crystal, space group, case, theory, result
chalcopyrite AlGaN2, -, "+2.4% biaxial strain in the (100) plane, other dimensions held", MS-B86bl, energy relative to the unstrained structure 15.16 meV per atom; ⟨σ∥⟩ (tension positive) 8.769 GPa
BeCsBrCl2, No. 9, +1.2% uniaxial strain along [100], r2SCAN, "energy relative to the unstrained structure 0.251 meV per atom; σ (uniaxial, tension positive) 0.205 GPa"
CsZnTlF4, I4mm, +2% uniaxial strain along [001], r2SCAN+SOC, "energy relative to the unstrained structure 0.762 meV per atom; σ (uniaxial, tension positive) 0.649 GPa"
In2O3, Pbcn, -0.75% uniaxial strain along [010], r2SCAN+D4, "energy relative to the unstrained structure 0.464 meV per atom; σ (uniaxial, tension positive) -1.605 GPa"